With PW6B95-D3(BJ)//ωB97X-D3(BJ), we obtain for the reactant complex of the gas-phase protolysis Sb(N(CH3)2)3 + CH3OH → Sb(N(CH3)2)2(CH3O) + HN(CH3)2 (singlet) (remark: not checked against measurements) an enthalpy relative to the separated reactants at 298 K of -22.1 kJ/mol. Calculations on neutral Si–N hydrolysis of SiF₃-NHSi(NH₂)₃ (Si3N4 cluster model) in water (associative mechanism, in pure water, 3 extra water molecules treated explicitly) with r²SCAN-D4/SMD//B3LYP-D4 (remark: this method missed its lab check; the vibrations don't confirm a saddle) yield a Gibbs free energy change at 25 °C from the separated reactants to transition state 1 (Si-O bond-forming step) of 18.0 kJ/mol. Calculations on Fe diffusing by the vacancy mechanism in hexagonal TaN in P-6m2, no. 187 (replacing tantalum, with a tantalum-site vacancy as its partner) with optB86b-vdW on r²SCAN geometries (remark: not checked against measurements) yield a solute–vacancy binding enthalpy at 0 K (positive when the pair is bound) of 0.31 eV. With r2SCAN, we obtain for Mg on the Si site neighboring a missing C atom (Mg(Si)–V(C)) in 4H-SiC (lowest formation energy configuration for each q) (remark: not checked against measurements) a P_min (q = 0), lowest principal value of the elastic dipole tensor Pij (P > 0 for expansion) of 5.1 eV, a median of the three elastic dipole tensor eigenvalues for the defect with charge 0 (positive when the crystal tends to expand) of 5.9 eV and a largest principal value of the elastic dipole tensor in charge state 0 (positive for lattice expansion) of 7.6 eV. Calculations on a Ga atom (bonded to 4 O; 3.57 Å from the defect) at interstitial H (charge -1; as H on metal; nearest metals Zn at 1.7 Å, Zn at 2.0 Å, In at 2.4 Å, In at 2.8 Å and Ga at 3.6 Å) in amorphous In-Ga-Zn-O (In:Ga:Zn = 2:3:1) with r2SCAN (remark: not checked against measurements; a learned potential made the glass; usually not the lowest form at this charge; includes a lasting rearrangement of the glass; without the cell's charged background, about 0.2 eV higher per unit of positive charge; with the core hole its sign may differ) yield an initial-state contribution to the Ga 1s binding energy shift from the average over Ga atoms in the defect-free film of -0.26 eV and an initial-state contribution to the Ga 1s binding energy shift, referenced to the same atom with no defect present of -0.08 eV. With HSE06, we obtain for C on the Si site neighboring C on the Si site (C(Si)–C(Si)) in β-Si₃N₄ in P6₃/m, no. 176 (lowest formation energy configuration for each q) (remark: the supercell may bias an open shell's anisotropy; not checked against measurements) a minimum principal component of the elastic dipole tensor, charge state +1, Fermi level at the valence band maximum (positive for expansion) of -40.1 eV, a P2 (principal elastic dipole components ordered P1 ≤ P2 ≤ P3, positive = expansive), q = +1, EF = E_VBM of -26.7 eV and a largest principal value of the elastic dipole tensor in charge state +1 with the Fermi level at the VBM (positive for lattice expansion) of -8.8 eV. With RPBE, we obtain for Sc impurity at the Σ9 (221)[1-10] symmetric tilt grain boundary in body-centered cubic Mo (solute coverage of one atom per 0.89 nm²) (remark: only its sign in r2SCAN was checked against measurements) an effect of solute on work of separation, per solute atom, Rice-Wang (positive = cohesion-enhancing, negative = embrittling), without solute rearrangement to other surface sites of 0.05 eV. With DD-r²SCAN, we obtain for Li on the Ga site neighboring Mn on the Ga site (Li(Ga)–Mn(Ga)) in wurtzite GaN in P6₃mc, no. 186 (lowest formation energy configuration for each q) (remark: not checked against measurements) a P_min (q = 0), lowest principal value of the elastic dipole tensor Pij (P > 0 for expansion) of -2.8 eV, a median of the three elastic dipole tensor eigenvalues for the defect with charge 0 (positive when the crystal tends to expand) of -1.0 eV and a largest principal value of the elastic dipole tensor in charge state 0 (positive for lattice expansion) of 0.3 eV.